DFT results

Al2Cl5F, two-dimensional (2D) nanosheet; DFT-r2SCAN; maximum zone-centre phonon frequency ω_max of the modelled cell: 546.3 cm⁻¹
tetragonal ordered Ba0.75Sr0.25Ag2As2 (space group I4/mmm, no. 139); PET-OMAD-S (machine-learned potential); maximum zone-centre phonon frequency ω_max of the modelled cell: 187.0 cm⁻¹; mixing energy relative to BaAg2As2 and SrAg2As2 in the I4/mmm structure: 1.882 meV atom⁻¹
orthorhombic ordered Al0.5Ga0.5P0.75As0.25 (space group Amm2, no. 38); DFT-PBEsol; maximum zone-centre phonon frequency ω_max of the modelled cell: 433.5 cm⁻¹; mixing energy relative to Ga4P3As and Al4P3As in the Amm2 structure: 4.195 meV atom⁻¹
hexagonal Hf3P2Se3 (space group P-62m, no. 189); PET-OMat-S (machine-learned potential); maximum zone-centre phonon frequency ω_max of the modelled cell: 268.3 cm⁻¹
cubic AlN (space group F-43m, no. 216); MACE-MPA-0 (machine-learned potential); maximum zone-centre phonon frequency ω_max of the modelled cell: 712.6 cm⁻¹
orthorhombic Ba4SrCdO6 (space group Pmmm, no. 47); SevenNet-l3i5 (machine-learned potential); maximum zone-centre phonon frequency ω_max of the modelled cell: 407.1 cm⁻¹
rock-salt LiCl (space group Fm-3m); r²SCAN+D3(BJ)-ATM; maximum zone-centre phonon frequency ω_max of the modelled cell: 245.1 cm⁻¹
monoclinic ordered In0.625Al0.375As0.125P0.125Sb0.75 (space group Pm, no. 6); DFT-PBEsol; maximum zone-centre phonon frequency ω_max of the modelled cell: 365.4 cm⁻¹; mixing energy relative to In5Al3As2Sb6 and In5Al3P2Sb6 in the Pm structure: 1.402 meV atom⁻¹
SiGe3 (space group Imm2); GFN1-xTB (tight binding); maximum zone-centre phonon frequency ω_max of the modelled cell: 323.7 cm⁻¹; mixing energy relative to Ge and Si in the P63/mmc structure: -34.85 meV atom⁻¹
tetragonal BaTeS2 (space group P-42_1m, no. 113); DFT-r2SCAN; maximum zone-centre phonon frequency ω_max of the modelled cell: 313.4 cm⁻¹
Mg4In8Sb3As (space group Cm); PET-OMat-S (machine-learned potential); maximum zone-centre phonon frequency ω_max of the modelled cell: 252.3 cm⁻¹
monoclinic InGaScAlO6 (space group Cm, no. 8); MACE-MPA-0 (machine-learned potential); maximum zone-centre phonon frequency ω_max of the modelled cell: 744.6 cm⁻¹
cubic KNaTe (space group F-43m, no. 216); DFT-PBE; maximum zone-centre phonon frequency ω_max of the modelled cell: 160.4 cm⁻¹; mixing energy relative to K2Te and Na2Te in the Fm-3m structure: 40.78 meV atom⁻¹
cubic ordered MgSe0.75S0.25 (space group Pm-3m, no. 221); r²SCAN+D3(BJ)-ATM; maximum zone-centre phonon frequency ω_max of the modelled cell: 247.0 cm⁻¹; mixing energy relative to MgS and MgSe in the Fm-3m structure: 15.86 meV atom⁻¹
cubic ordered CaTe0.25Se0.75 (space group Pm-3m, no. 221); PBEsol+D3(BJ); maximum zone-centre phonon frequency ω_max of the modelled cell: 254.6 cm⁻¹; mixing energy relative to CaSe and CaTe in the Fm-3m structure: 39.24 meV atom⁻¹
monoclinic ordered Al0.5In0.5BN2 (space group Cm, no. 8); PET-MAD-S 1.6 (machine-learned potential); maximum zone-centre phonon frequency ω_max of the modelled cell: 1217 cm⁻¹
orthorhombic ordered Hf0.75Zr0.125Ti0.125O2 (space group Amm2, no. 38); SevenNet-0 (machine-learned potential); maximum zone-centre phonon frequency ω_max of the modelled cell: 724.8 cm⁻¹; mixing energy relative to Hf3TiO8 and Hf3ZrO8 in the I-42m structure: 11.56 meV atom⁻¹
tetragonal Ca4SiI2Br2 (space group P-42m, no. 111); PET-OMAD-S (machine-learned potential); maximum zone-centre phonon frequency ω_max of the modelled cell: 242.5 cm⁻¹
monoclinic ordered GeTe0.5S0.5 (space group Pm, no. 6); MACE-MPA-0 (machine-learned potential); maximum zone-centre phonon frequency ω_max of the modelled cell: 213.0 cm⁻¹; mixing energy relative to GeTe and GeS in the R3m structure: 20.37 meV atom⁻¹
rock-salt SnSe (space group Fm-3m); DFT-PBEsol; maximum zone-centre phonon frequency ω_max of the modelled cell: 90.69 cm⁻¹
orthorhombic HfGeO4 (space group Cmmm, no. 65); PET-MAD-S 1.6 (machine-learned potential); maximum zone-centre phonon frequency ω_max of the modelled cell: 827.1 cm⁻¹
orthorhombic Li3La3Si4 (space group Amm2, no. 38); MACE-MPA-0 (machine-learned potential); maximum zone-centre phonon frequency ω_max of the modelled cell: 416.4 cm⁻¹
InSb; DFT-PBEsol (remark: doubtful); maximum zone-centre phonon frequency ω_max of the modelled cell: 170.2 cm⁻¹
KBiS2 (space group R-3m); DFT-PBEsol (remark: doubtful: it relaxed to a cell whose proportions differ from the given one's by over 8%); maximum zone-centre phonon frequency ω_max of the modelled cell: 250.5 cm⁻¹